| Compound | Symmetry | System | Functional | Result |
|---|---|---|---|---|
| Hf2O | Pnnm | - | r²SCAN | a 5.074 Å; lattice constant b 5.701 Å; lattice parameter c 3.160 Å |
| LiNO3 | C2/c | Cl substituting for O, 1 in 18 | SevenNet-0 (machine-learned potential) | ΔE_sub 1.48 eV |
| 4Hc-TaSe2 | P63mc | Cd substituting for Ta (site 1 of 2), 1 in 12 | HSE06+D3(BJ) | average DOS within approximately ±0.4 eV of the Fermi level 0.467 states/eV per atom |
| Al2PdPtZr2 | P-6m2 | point defect V_{Pt}⁰, 36-atom cell, from the pure elements | r²SCAN | formation energy E_f 3.26 eV |